DFT results

r2SCAN gives Sn2HgC3N6 in C2/m a mean Sn-site bond distance (CN = 6) of 2.619 Å. PBEsol gives SnMnS3 in P21/m a mean Sn-site bond distance (CN = 6) of 2.799 Å. r²SCAN+rVV10 gives Hf2SnSe6 in #12 a mean Sn-site bond distance (CN = 6) of 2.712 Å. r²SCAN+rVV10 gives HfSn2Se6 in C2/m a mean Sn-site bond distance (CN = 6) of 2.714 Å. r²SCAN+D3(BJ) predicts that ZrSnS4 in #12 has a mean Sn-site bond distance (CN = 6) of 2.571 Å. HSE06+D3 gives Sn3PtS2Se6 in P2/m a mean Sn-site bond distance (CN = 6) of 2.667 Å. r2SCAN predicts that SnSeO5 in C2/c has a mean Sn-site bond distance (CN = 6) of 2.076 Å. rev-vdW-DF2 predicts that Sn2TiTe6 in C2/m has a mean Sn-site bond distance (CN = 6) of 3.025 Å. HSE06+D3 predicts that SnPtSSe3 in #6 has a mean Sn-site bond distance (CN = 6) of 2.652 Å. r²SCAN+rVV10 gives SnTiSSe3 in #6 a mean Sn-site bond distance (CN = 6) of 2.677 Å. rev-vdW-DF2 predicts that Sn3Se5Te in #8 has a mean Sn-site bond distance (CN = 6) of 2.900 Å. r2SCAN gives Pb3SnTi2O9 in Pm a mean Sn-site bond distance (CN = 6) of 2.059 Å. r²SCAN+D3(BJ) predicts that Sn4Se5S3 in #6 has a mean Sn-site bond distance (CN = 6) of 2.658 Å. r²SCAN+rVV10 predicts that SnWSe4 in #10 has a mean Sn-site bond distance (CN = 6) of 2.757 Å. r²SCAN+D3(BJ) gives Sn3ZrS3Se5 in Cm a mean Sn-site bond distance (CN = 6) of 2.662 Å. r²SCAN+D3(BJ) predicts that SnMo3SSe7 in #6 has a mean Sn-site bond distance (CN = 6) of 2.682 Å. r2SCAN gives Sn4SSeTe2 in #12 a mean Sn-site bond distance (CN = 6) of 3.073 Å. r2SCAN gives Sn4Zn2S3Se3 in #12 a mean Sn-site bond distance (CN = 6) of 2.946 Å. r²SCAN+rVV10 predicts that MgSn2Cl6 in #12 has a mean Sn-site bond distance (CN = 6) of 2.880 Å. rVV10 gives NbSn2Te6 in #12 a mean Sn-site bond distance (CN = 6) of 3.070 Å. r²SCAN+D3(BJ) predicts that SnTiSe4 in #5 has a mean Sn-site bond distance (CN = 6) of 2.690 Å. PBEsol predicts that GeSn3O8 in #10 has a mean Sn-site bond distance (CN = 6) of 2.061 Å. r2SCAN gives Sc2SnN3 in P-3m1 (remark: doubtful) a mean Sn-site bond distance (CN = 6) of 2.223 Å. HSE06 gives Sn3Pb5O8 in #8 a mean Sn-site bond distance (CN = 6) of 2.642 Å.